1. Ga4B3N6P (R3m): GGA-PBEsol volume 9.9 Å³/atom